DFT results

formula, space group, theory, result, observed
CuBeP, F-43m, DFT-PBE, density 4.49 g/cm³; energy above competing phases 88 meV/atom; cohesive energy 3.70 eV/atom, -
CaEu4Br4F6, I4mm, DFT (r2SCAN), density 5.95 g/cm³; energy above competing phases 36 meV/atom; cohesive energy 4.87 eV/atom, -
TmBi2O4I, P4/mmm, DFT-PBE, density 8.65 g/cm³; energy above competing phases -27 meV/atom, -
tetragonal Mo2NiB2, -, DFT (r2SCAN), density 8.80 g/cm³; energy above competing phases 65 meV/atom; cohesive energy 6.10 eV/atom; states at Fermi level 0.39 per eV per atom, Mo2NiB2 (Immm): density 8.836 g/cm³
ThNb4C4, I4/m, DFT (r2SCAN), density 8.57 g/cm³; energy above competing phases -3 meV/atom; cohesive energy 7.54 eV/atom; states at Fermi level 0.45 per eV per atom, -
Li3Mn4O8, P2, r²SCAN+U, density 4.34 g/cm³; states at Fermi level 0.094 per eV per atom, -
NaCu6As3, Cm, DFT (r2SCAN), density 6.18 g/cm³; cohesive energy 3.42 eV/atom; states at Fermi level 0.297 per eV per atom, -
Nb2CoB2, P4/mbm, DFT (r2SCAN), density 7.81 g/cm³; energy above competing phases 17 meV/atom; cohesive energy 6.66 eV/atom; states at Fermi level 0.31 per eV per atom, -